rock-salt MgO supercell with 3 of its 16 Mg atoms replaced by Be, lowest-energy arrangement identified, zero stress, space group Cm (No. 8)
functional: r2SCAN+rVV10
remark: not checked against measurements
average distance from Mg to its bonded neighbors: 2.085 Å
minimum bond length around Mg: 2.004 Å
effective co-ordination number of magnesium: 5.9
maximum atomic displacement of Mg relative to its ideal position: 0.16 Å
average distance from Be to its bonded neighbors: 1.592 Å
minimum bond length around Be: 1.573 Å

180° wall between polar domains on the (11-20) plane of wurtzite MgTe, armchair-type inversion domain boundary, (0001) biaxial strain +3%
functional: r2SCAN+rVV10
average magnesium bond length within a domain: 2.824 Å
average length of the bonds formed by Mg at the domain boundary: 2.827 Å
mean magnesium bond length at the transition state of the moving domain wall: 2.818 Å

(Mg, La) co-substituted perovskite SrHfO$_{3}$ (1 Mg on Hf sites and 2 La on Sr sites per 8 formula units), energetically preferred among sampled configurations, mechanically free, P1 structure
functional: r2SCAN+rVV10
remark: not checked against measurements
average distance from Mg to its bonded neighbors: 2.091 Å
minimum bond length around Mg: 2.070 Å
effective co-ordination number of magnesium: 6
maximum atomic displacement of Mg relative to its ideal position: 0.02 Å
maximum atomic displacement of O relative to its ideal position: 0.54 Å

rutile TiO2 with 1 Mg for Ti and 1 O vacancy in 8 formula units, lowest arrangement found, (001) film at +2% biaxial strain, space group Cm
functional: r2SCAN+rVV10
remark: not checked against measurements
average distance from Mg to its bonded neighbors: 2.007 Å
minimum bond length around Mg: 1.962 Å
effective co-ordination number of magnesium: 5
maximum atomic displacement of Mg relative to its ideal position: 0.14 Å
average distance from Ti to its bonded neighbors: 1.937 Å
minimum bond length around Ti: 1.732 Å

coherent, periodic multilayer of rock-salt-type MgO and BeO with layers parallel to (110), alternating 1 and 1 cation planes, zero stress, space group P21
functional: r2SCAN+rVV10
remark: not checked against measurements; the rock-salt cell is probably only metastable
average distance from Mg to its bonded neighbors: 2.094 Å
minimum bond length around Mg: 2.022 Å
effective co-ordination number of magnesium: 5.8
maximum atomic displacement of Mg relative to its ideal position: 0.17 Å
average distance from Be to its bonded neighbors: 1.559 Å
minimum bond length around Be: 1.550 Å

rutile-structured TiO$_{2}$ with 1 magnesium substituted for titanium and 1 missing oxygen atom per 8 formula units, (110) epilayer commensurately strained on MoO$_{2}$, most stable atomic arrangement identified, sp. gr. P1
functional: r2SCAN+rVV10
remark: not checked against measurements; for one orientation of the dopants
average distance from Mg to its bonded neighbors: 1.973 Å
minimum bond length around Mg: 1.882 Å
effective co-ordination number of magnesium: 4.7
maximum atomic displacement of Mg relative to its ideal position: 0.09 Å
average distance from Ti to its bonded neighbors: 1.903 Å
minimum bond length around Ti: 1.720 Å

rock-salt MgO, (001) film clamped to the lattice of VN, space group I4/mmm
functional: r2SCAN+rVV10
remark: not checked against measurements
average distance from Mg to its bonded neighbors: 2.069 Å
minimum bond length around Mg: 2.048 Å
effective co-ordination number of magnesium: 5.9
maximum atomic displacement of Mg relative to its ideal position: 0.00 Å
maximum atomic displacement of O relative to its ideal position: 0.00 Å